TaWSi [No. 189] by DFT-r2SCAN -> energy of formation -0.45 eV per atom